| Formula | Symmetry | System | Theory | Remark | Result | measured |
|---|---|---|---|---|---|---|
| SnSiC3 | R-3m | on the lattice of GeSiC3 | r2SCAN+rVV10 | - | average DOS within approximately ±0.2 eV of the Fermi level 0.109 states/eV per atom | - |
| LaFe₂Si | C2/m | - | r2SCAN+rVV10 | - | magnetization M 0.86 Bohr magnetons per atom | - |
| LuInSe2 | R3m | -0.5% biaxial strain in the (0001) plane | HSE | - | a-axis length 4.031 Å; c 23.64 Å; mass density 6.704 g/cm3; average nearest-neighbor distance 2.932 Å; d_min(In–first shell) 3.269 Å; longest In–X distance (X = first-shell neighbor) 3.343 Å | - |
| Ba₂CuPdSn₆ | Amm2 | - | r²SCAN | - | average DOS within approximately ±0.4 eV of the Fermi level 0.330 states/eV per atom; highest zone-center phonon frequency of the computed cell 168.2 cm⁻¹; energy of mixing ΔE_mix (reference states: BaPdSn₃ and BaCuSn₃, both in space group I4mm) -2.240 meV atom⁻¹ | - |
| ordered Hf₀.₂₅Zr₀.₇₅N | Pmmm | - | SOGGA11 | - | lowest zone-center optical phonon frequency (negative if imaginary) 129.3 cm⁻¹ | - |
| TaFeAuAl | F4̄3m | - | mBEEF | not the ground state | formation enthalpy -0.24 eV atom⁻¹ | - |
| LuInV₂O₈ | I4̄ | - | BEEF-vdW | - | arithmetic mean of the Voigt and Reuss shear moduli 46.69 GPa; E_VRH 125.7 GPa; highest zone-center phonon frequency of the computed cell 790.2 cm⁻¹; Poisson's ratio (Hill) 0.346; polycrystalline longitudinal sound velocity 5.682 km s⁻¹; transverse acoustic velocity v_T in polycrystalline form 2.755 km s⁻¹ | - |
| YScRhNi | F-43m | - | SCAN | - | average DOS within approximately ±0.2 eV of the Fermi level 0.570 states/eV per atom; ⟨v_F⟩ 6.004 10⁵ m/s | - |
| D022-Mn₃Ga | - | uniaxially strained by +1% along [001] | r²SCAN | - | magnetization M 0.50 Bohr magnetons per atom | unstrained Mn3Ga (D022, I4/mmm): saturation moment per atom = 0.26 μB |
| Sn3MnO | Pm-3m | - | r²SCAN | - | magnetization M 0.87 Bohr magnetons per atom | - |
| ordered In₀.₅Ga₀.₅AlO₃ | R3m | - | MACE-MPA-0 (machine-learned potential) | - | lowest zone-center optical phonon frequency (negative if imaginary) 95.08 cm⁻¹ | - |
| LiGeP | R3m | - | PET-OMat-S (machine-learned potential) | - | formation enthalpy -0.35 eV atom⁻¹ | - |
| Y₆BiO₁₂ | R3̄ | - | r²SCAN | - | formation enthalpy -3.25 eV atom⁻¹ | - |
| ordered In₀.₅Ga₀.₅P₀.₇₅As₀.₂₅ | Cmm2 | - | DFT-LDA | - | formation enthalpy -0.27 eV atom⁻¹ | - |
| ordered Ge₀.₅SiSn₀.₅PbC₂ | P1 | uniaxially strained by +1% along [001] | HSE | - | lowest zone-center optical phonon frequency (negative if imaginary) 91.47 cm⁻¹ | - |
| La2ZnNiO6 | R-3 | on the lattice of La2ZnPtO6 | HSE | - | average nearest-neighbor distance 2.040 Å; Ni-site bond length averaged over the 6 nearest neighbours 1.910 Å | - |
| ordered GaAs₀.₄Sb₀.₆ | R3̄m | - | r²SCAN | - | formation enthalpy 0.02 eV atom⁻¹ | - |
| MnPbSeTe | P4mm | - | optB88-vdW | not the ground state | average DOS within approximately ±0.4 eV of the Fermi level 0.222 states/eV per atom; near-E_F spin polarization -38.81 %; largest on-site spin moment 4.284 μ_B | - |
| CdBe₇S₅Se₃ | P3m1 | (0001) biaxial strain, ε = +1% | HSE | - | calculated minimum direct band gap 3.124 eV | - |
| ordered PbMgSe₀.₅S₀.₅Te | Pm | - | PET-MAD-S 1.6 (machine-learned potential) | - | lowest zone-center optical phonon frequency (negative if imaginary) 37.72 cm⁻¹ | - |
| Be₆ZnS₂Se₅ | R3m | - | GGA-PBEsol | - | Debye temperature (elastic) 452.2 K | - |
| V₅Cr | P4/mmm | - | HISS | without LO-TO splitting | top zone-centre optical mode 296 cm⁻¹ | - |
| MgHfAg₂ | Fm3̄m | - | HSE | - | calculated electronic band gap 0.00 eV | - |
| MoPt₃ | Pm3̄m | with the lattice vectors of CrPt₃ | PBEsol+DMFT | - | highest long-lived on-site d-electron moment in the paramagnetic (PM) phase 0.716 μ_B; instantaneous d-shell moment (maximum over sites) 1.943 μ_B; quasiparticle mass enhancement factor m*/m_b 1.327 | - |
| Cu2ZnGeTe4 | I-42m | +0.75% uniaxial strain along [100] | PBEsol+D3(BJ) | - | calculated electronic band gap 0.00 eV | - |
| Ba₄SrAu₂S₈ | I4/mmm | - | GW (G0W0 from r2SCAN) | - | calculated electronic band gap 1.26 eV | - |
| BaCuGe₃ | I4mm | with the lattice vectors of BaAuGe₃ | DFT-LDA | - | average DOS within approximately ±0.2 eV of the Fermi level 0.265 states/eV per atom | - |
| Sn₃Ge₄C | P3m1 | uniaxially strained by +2% along [0001] | PET-OMAD-S (machine-learned potential) | - | lowest zone-center optical phonon frequency (negative if imaginary) 27.77 cm⁻¹ | - |
| ordered Ga₀.₇₅Al₀.₂₅P₀.₅As₀.₅ | Pmm2 | at a pressure of 1.5 GPa | AM05 | - | calculated minimum direct band gap 1.341 eV | - |
| SrMn₂Sn₂ | I4/mmm | - | GGA-PBEsol | - | magnetization M 0.00 Bohr magnetons per atom | - |
| ZrTiSe3Te | P3m1 | - | r2SCAN+rVV10 | - | average DOS within approximately ±0.2 eV of the Fermi level 0.216 states/eV per atom | - |
| ZrTiSnSe6 | P3m1 | - | HSE06+D3 | - | a-axis length 3.717 Å; c 18.80 Å; mass density 5.402 g/cm3; average nearest-neighbor distance 2.642 Å; d_min(Se–first shell) 2.582 Å; longest Se–X distance (X = first-shell neighbor) 2.673 Å | - |